Q: What does RPBE//rev-vdW-DF2 give for the reaction Hdmap* → dmap* + H* on Ni(111) (Hdmap: 1-dimethylamino-2-propanol, dmap: 1-dimethylamino-2-propoxide) (remark: the reactant is unbound in this method, so this means little)?
A: The activation barrier from the adsorbed reactant is 0.89 eV.

Task: estimate the ωB97M-V//r2SCAN+rVV10 result for amorphous SiO₂ bearing 4.1 Si-CH₃ per nm², with adsorbed C₂H₆ (coverage 0.69 × 10¹⁴ cm⁻², molecular state) (remark: not checked against measurements; one small patch, and a learned potential made the glass).
Answer: adsorption energy (negative if bound) -0.35 eV